First-principles data

Compound  Symmetry  System  Theory  Remark  Result
CuAu-I ordered InGaAs2  P-4m2  -  DFT-r2SCAN  -  volume 25.5 Å³ per atom
NbWSe3Te  P3m1  -  r2SCAN+rVV10  -  formation energy -0.64 eV per atom
Ti$_{2}$CN  P4/mmm, tetragonal  at 2 GPa  SevenNet-0 (machine-learned potential)  -  volume 9.8 Å³ per atom
ZrN  P63/mmc  -  DFT-PBEsol  -  density of states within about 0.2 eV of the Fermi level 0.271 states/eV per atom
Ni3IrGe2Si2  I4mm  -1% uniaxial strain along [110]  DFT-r2SCAN  -  density of states within about 0.2 eV of the Fermi level 0.215 states/eV per atom
Al$_{2}$GaIn$_{3}$N$_{6}$  Cm, monoclinic  -  DFT-PBEsol  -  formation energy -0.52 eV per atom
zirconium trichloride (ZrCl$_{3}$)  P6$_{3}$/mcm, hexagonal  +2% biaxial strain in the (11-20) plane  PBE+D3(BJ)  -  strain normal to the (11-20) plane -0.829 %
ordered Zr$_{0.5}$Ti$_{0.5}$C  R$\bar{3}$m, rhombohedral  -  DFT (LDA)  -  density of states within about 0.2 eV of the Fermi level 0.150 states/eV per atom; mean Fermi velocity 5.506 10⁵ m/s; energy relative to the C2/m structure -16.90 meV/atom
RuWO$_{4}$  Cmmm, orthorhombic  +2.4% biaxial strain in the (001) plane, other dimensions held  PET-MAD-S 1.6 (machine-learned potential)  -  energy relative to the unstrained cell 19.62 meV/atom; mean in-plane stress, positive in tension 11.34 GPa
SrAl2HfO6  I-42m  -  DFT-PBEsol  -  mean electron effective mass 1.15 electron masses
Li$_{3}$PS$_{2}$Se$_{2}$  P$\bar{4}$2m, tetragonal  Cmm2 order with 57% unlike pairs  DFT-PBE  doubtful: the cells may differ in a second way, such as a distortion that only some of them made, so their differences needn't come from the stated change  energy relative to the Fmm2 order -19.88 meV/atom
vanadium disulfide (VS$_{2}$)  -  freestanding sheet  DFT-PBE  -  density of states within about 0.2 eV of the Fermi level 0.774 states/eV per atom